Formula & Symmetry & System & Method & Remark & Static εr & observed \\
\hline
NaZn2GaO4 & I-42m & - & PBEsol+U & - & 7.6 & - \\
ordered K0.2Na0.8F & R-3m & - & DFT (PBEsol) & - & 5.7 & - \\
ordered Cs1.5Rb0.5AuP & Pm & (001) plane strained biaxially by -3% & r2SCAN meta-GGA & doubtful & 12.0 & - \\
SrTiCl6 & R-3m & - & r2SCAN meta-GGA & - & 6.3 & - \\
RbLiZrF6 & P312 & keeping the RbLiTiF6 lattice & r2SCAN meta-GGA & - & 5.7 & - \\
YAlO3 & P21/m & - & DFT-LDA & - & 8.8 & YAlO3 (Pnma): static permittivity = 16 (300 K, at 10 GHz) \\
Mg2Cd4S3Se3 & P3m1 & biaxially strained by +2% in the (0001) plane, cell otherwise fixed & r2SCAN meta-GGA & - & 8.9 & - \\
LaYO4 & P1 & +3% biaxial strain in the (010) plane & DFT (PBEsol) & - & 17.2 & - \\